Computed values

| formula | case | theory | remark | attacked-As Bader charge [e] | q_Bader(leaving Se) [e] | net atomic charge of the molecule's N from Bader analysis [e] | Bader charge on the transferred H atom [e] |
|---|---|---|---|---|---|---|---|
| non-crystalline As2Se3 | reaction As-Se + NH3 → As-NH2 + H-Se of one molecule with one As-Se bond, at one 2.43 Å bond picked for a low transition state and for a low product, with the attacked As bonded to 3 Se, and the leaving Se to 2 As at an angle of 91° to the bond, with the molecule beside it, before it reacts | r2SCAN+rVV10 | a learned potential made the glass | 0.50 | -0.38 | -1.23 | 0.44 |